Computed values

Formula; Symmetry; System; Functional; Result
MgAl2S2Se2; R-3m, #166; -1.6% biaxial strain in the (0001) plane; LDA; calculated minimum direct band gap 2.213 eV
4H-Ag; -; started as P63/mmc; SCAN; "DOS near EF (about ±0.2 eV) 0.260 states/eV per atom; Fermi-surface average of vF 14.26 10⁵ m/s"
In2Au3Sn2; C2/m, #12; -; LDA (VWN); calculated energy gap 0.00 eV
MnPbS2; C2/m; -; PBE; "reciprocal of the direction-averaged inverse hole effective mass 0.318 m0; highest spin moment of any atom 4.261 μB"